First-principles data

At the dielectric-dependent PBE0 level, the GaN–Ca0.9La0.1O1.05 interface (remark: a learned potential made the glass) shows a theoretical forbidden gap width of the dielectric of 4.710 eV. According to r²SCAN+rVV10 with HSE06 band edges, a film of Ba3P4(110) (Fdd2) on Ga2O3(100) (C2/m) has a VBO (Ba3P4 − Ga2O3) of 3.79 eV and a CBO (Ba3P4 − Ga2O3) of 0.70 eV. According to r²SCAN with HSE06 band edges, ScAu on F-terminated diamond(111) (remark: this method failed its lab check) has a Schottky barrier to the conduction band of 0.29 eV and a Schottky barrier to the valence band of 5.01 eV. At the HSE06 + spin-orbit coupling level, the Ga0.5625Al0.4375P/Al0.8125In0.1875P heterojunction, pseudomorphic on Ga0.5625Al0.4375P(001) shows a CBO (Al0.8125In0.1875P − Ga0.5625Al0.4375P) of -0.276 eV, a VBO (Ga0.5625Al0.4375P − Al0.8125In0.1875P) of 0.134 eV, a theoretical band gap Eg of Ga0.5625Al0.4375P of 2.235 eV and a theoretical band gap Eg of Al0.8125In0.1875P of 2.093 eV.